We ran r²SCAN on ordered Hf0.5Ti1.5N(031) (Amm2, orthorhombic) and found that its surface energy is 2.28 J/m². When Ir2RuTe6 (C2/m, monoclinic) is calculated with r²SCAN, the density is 9.61 g/cm³, the energy above competing phases is 16 meV/atom, the cohesive energy is 4.14 eV/atom and the states at Fermi level is 0.14 per eV per atom.